a collision-limit estimate on CCSD(T)//PBE0-D3(BJ) run on gas-phase reaction LaI3 → LaI2 + I (remark: not checked against measurements) finished: log10 k∞ (s⁻¹), upper bound, 200 °C = -24.6, log10 k∞ (s⁻¹), upper bound, 300 °C = -17.4, log10 k∞ (s⁻¹), upper bound, 400 °C = -12.3
rev-vdW-DF2//r²SCAN+rVV10 run on pristine TiN(100), reaction GaCl3 → GaCl2* + Cl*, slab cell with a surface area of 1.16 nm² (remark: r2SCAN+rVV10 missed its lab check on barriers; a higher saddle may lie on the way; other bonds change too; the saddle may be that of another motion) finished: ETS relative to the separated reactants = -2.80 eV
optB88-vdW//rev-vdW-DF2 run on surface reaction Al(C₂H₅)₃I* + TiI₃* → Al(C₂H₅)₂I* + Ti(C₂H₅)I₃* on the Al-terminated γ-TiAl(110) surface (remark: this method puts whole depositions too far uphill) finished: reaction energy at infinite separation of the adsorbed species = -0.39 eV
r²SCAN+rVV10 run on charge-compensated Zn-doped tetragonal Hf₀.₅Zr₀.₅O₂ (P42/nmc) with Zn on 3.12% of cation sites and vacancies on 1.56% of O sites, in-plane lattice fixed to the polar phase's (001) plane at -2% biaxial strain, most stable orientation of this phase, one Zr₁₆Hf₁₅ZnO₆₃ special quasirandom structure (remark: this method missed its lab check; functionals disagree widely) finished: direction-averaged clamped-strain static permittivity = 49.4, static εzz at fixed strain (z along both the film normal and the fourfold axis) = 18.7, lowest principal low-frequency permittivity at constant strain, electronic plus ionic = 18.6, intermediate principal static κ at fixed strain = 53.2, largest principal static εr at constant strain = 76.3
DD-RSH-CAM run on Zn4SeS3 in P-43m, As on Se's site, an ordered alloy (remark: this method missed its lab check on levels) finished: E_ZPL (electron capture, initial charge 0) = 2.35 eV, Franck–Condon relaxation energy on electron trapping by the 0 charge state = 0.55 eV, mean energy of the phonons coupled to electron capture by a center of charge 0 = 27 meV, lower bound to the Huang-Rhys S factor for electron capture at a centre in charge state 0 = 20.1, classical barrier for nonradiative electron capture in the 0 charge state = 1.49 eV, luminescence band maximum for radiative capture of an electron by the defect with charge 0 = 1.81 eV
r2SCAN run on the Σ11 (332)[1-10] symmetric tilt grain boundary in fcc Cu (remark: not checked against measurements) finished: interfacial work of separation = 2.65 J m-2
harmonic transition-state theory on optB88-vdW//rev-vdW-DF2 run on decomposition of surface-bound CH₂CH(CH)O to surface-bound CH₂CH(C)O and hydrogen adatom on Mo(321) (remark: the same calculation in rev-vdW-DF2 missed its lab check on barriers) finished: log10(kf/s⁻¹) at 200 °C = 10.5, log10(kf/s⁻¹) at 300 °C = 11.0, log10(kf/s⁻¹) at 400 °C = 11.4, log10 of the reverse rate constant in s⁻¹ at 300 °C, per site at unit coverages = 3.9
transition-state theory on rev-vdW-DF2//r²SCAN+rVV10 run on OH-terminated amorphous Al₂O₃ (7.2 OH nm⁻²), bis(tert-butylimido)bis(dimethylamido)molybdenum adsorbed on a full inhibitor layer of bis(dimethylamino)dimethylsilane (bound by SiMe2(NMe2)2 + H* → SiC4H12N* + C2H7N; 1.8 per nm²), in-plane cell area 1.11 nm², pressure of the gas 10 Pa (remark: not checked against measurements; crowded by its periodic images; one patch of a glass that a learned potential made; the slab has a lower form; with estimated vibrations) finished: lg θeq for molecular adsorption at 250 °C, with no reactions considered = -11.2
binary-encounter-Bethe (BEB) theory on Hartree-Fock orbitals with an ωB97M-V threshold run on gaseous SiCl3(OSiMe3), name: trichloro(trimethylsiloxy)silane (remark: not checked against measurements) finished: maximum total ionisation cross section by electron impact = 23.7 Å², peak position of the electron-impact ionization cross section = 74 eV
PBEsol ΔSCF on r²SCAN+rVV10 geometries run on Si(100)-(2×1), with one H on each dimer atom, surface Si atom (bonded to 3 Si, and to Si of the adsorbate; level with the adsorbate-free surface's top heavy atom) beside the adsorbed product of the step Si-H* + Si(nPr)Cl3 → Si-Si(nPr)Cl2* + HCl, coverage 0.85 per nm² (remark: its lab check passed, but had no case like this; the product may have lower forms) finished: Si 2p3/2 BE (vs. E_vac of the adsorbate-free surface, one-point calibration to experiment) = 104.12 eV, ΔBE(Si 2p3/2) vs. the substrate peak = 0.13 eV
RPBE-D3//r²SCAN+rVV10 run on AlMe3 adsorbed on bare α-quartz SiO2(0001), closed by siloxane bridges, non-dissociative adsorption, θ = 0.70 nm⁻² (remark: not checked against measurements; counts from the monomer, though the vapour can be largely dimers) finished: binding energy to the surface (negative if bound) = -0.45 eV
r2SCAN run on HfO₂ (amorphous) between the (110) faces of two tungsten electrodes, W atom (bonded to 1 O at 2.12 Å and 10 W at 2.61 to 3.29 Å; in the electrode's outer plane) in a stack (remark: one small model of the interface; the stack has a lower, rebuilt form) finished: ground-state QTAIM charge of W = 0.25 e